First-principles data

r2SCAN meta-GGA run on O vacancy with one extra H atom near the interface between (001)-oriented bixbyite In2O3 and an amorphous Al2O3 overlayer, 1.2 Å into the amorphous Al2O3 from interface 1 (remark: one site in one model; shallow levels aren't counted; the passivant doesn't stay bonded at the defect; includes a wider rearrangement of the stack; its depth differs with its charge) finished: energetically favored defect charge across the full bandgap of bixbyite In2O3 = 3 e